PBEsol ΔSCF on r2SCAN+rVV10 geometries gives a Si atom (in C3H9Si; bonded to 3 C, and to O of the surface) of reacted SiMe3Cl (split into C3H9Si (on O) and Cl (on Zr)) on clean (001) face of ZrO2 in the monoclinic phase (coverage 0.93 per nm²) (remark: its lab check passed, but had no case like this; the surface is metastable, as it has a lower form; other products may be lower) a Si 2p3/2 binding energy (referenced to the vacuum level of the adsorbate-free surface, calibrated to one measured line) of 105.99 eV.
DFT (LDA) gives monolayer AlInSe2Te in the α-In2Se3 structure (bottom to top: Se-Al-Te-In-Se) (the polar form is the one with its fourfold metal below, in a form with sixfold metals and the middle anion centred (AbCaB), on the polar form's lattice) (remark: not checked against measurements; rough, as the gap is nearly or fully closed; the gap closes away from the polar form, so it's sensitive to the k-mesh; the polar form is unstable) a ΔE_tot w.r.t. the polar polymorph of -107.31 meV per 5-atom cell.
hybrid DFT (HSE06) gives an Os-on-Si substitution in 4H-CSi (space group P6_3mc) (4H polytype, charge +1, spin 1/2, on the quasi-cubic site of Si, about Cs symmetry) a net unpaired spin on all carbon atoms combined of 0.18 electrons, a net unpaired spin on all osmium atoms combined of 0.67 electrons and a net unpaired spin on all silicon atoms combined of 0.15 electrons.
PBEsol ΔSCF on r2SCAN+rVV10 geometries gives an F atom (in F4Mo; bonded to Mo, and to Hf of the surface) of reacted MoF6 (split into F4Mo (on Hf and O) and 2 × F (on Hf)) on clean (001) face of HfO2 in the monoclinic phase (coverage 0.95 per nm²) (remark: its lab check passed, but had no case like this; the surface is metastable, as it has a lower form; other products may be lower) a F 1s binding energy (referenced to the vacuum level of the adsorbate-free surface, calibrated to one measured line) of 691.36 eV.
ωB97X-D3(BJ) gives the gas-phase formation of TiCl4 and HF from TiCl3F and HCl by protonolysis an activation entropy at 298 K and 1 bar relative to the separated reactants on the singlet surface of -141.6 J/(mol K) and a zero-point energy correction to the activation enthalpy from separated reactants (singlet pathway) of 0.5 kJ mol⁻¹.
hybrid DFT (HSE06) gives the H–W complex (H_i–W_Hf) in HfO4Zr (space group Pc) (net spin 1 μB at charge -2 and 0 μB at charge -3, in a metastable form at charge -2) (remark: the host also self-traps holes; such values missed their lab check) a spectral width of the emission at T = 0 K (h⁺ capture, initial q = -3) of 0.47 eV.
DFT (r2SCAN) predicts that Zr diffusion by exchange with a vacancy in CW (space group P-6m2) (on W's site, paired with a vacancy of W) (remark: not checked against measurements; activation energies built on it missed their lab check) has an in-plane migration barrier, (001) plane of 3.91 eV, an E_m (3D), upper bound of 3.95 eV and an E_saddle,max (solute hops) − E_min (solute–vacancy pair) of 1.94 eV.
r2SCAN+rVV10 predicts that freestanding monolayer h-BN with adsorbed Si2H6 (coverage 0.74 per nm², intact) has a vacuum level shift ΔE_vac due to adsorption of 0.04 eV.
r2SCAN+rVV10//rev-vdW-DF2 gives the step CH3N(CH2)CH2* → CH2NCH2* + CH3* on the (001) surface of η2-CuAl (b < c < a) with Al/Cu termination (remark: the same calculation in rev-vdW-DF2 missed its lab check; a stray imaginary mode, so a lower structure may lie near) an energy barrier for the surface reaction from the adsorbed initial state of 2.00 eV.
DD-r2SCAN gives the vacancy–Zr complex (V_Si–Zr_Si) in α-quartz O2Si (net spin 1 μB at charge -1 and 0 μB at charge -2) (remark: the same atoms are lower as another defect; it has rearranged away from the named sites; such values missed their lab check) an emission bandwidth at 0 K for electron capture by a center of charge -1 of 0.71 eV and a spectral width of the emission at T = 0 K (h⁺ capture, initial q = -2) of 0.71 eV.
DFT-PBEsol gives the band of the umbrella of CH3 bonded to C (2 modes per cell) at the reacting site after the step ZnEt* → Zn* + Et* (earlier: ZnEt2 dissociates at its bond to Et) on clean Ru(0001) (1.0 nm² cell) (remark: not checked against measurements; the product may have lower forms) an IR intensity per cell with the field normal to the surface of 1.5 km/mol.
harmonic transition-state theory on RPBE//rev-vdW-DF2 gives the reaction Ir(C2H4)2(Cp)* → Ir(cyclo[CCHCHCHCH])(C2H4)2* + H* on Ir(211) precovered with 5.5 H per nm² (1.82 nm² cell) (remark: the barrier may be far too high, as the path may not begin at the reactant's lowest pose; may be too fast, as any rise to the separated fragments isn't counted) a log10 of the reactive sticking coefficient at 300 °C, neglecting site blocking by the layer of -14.6.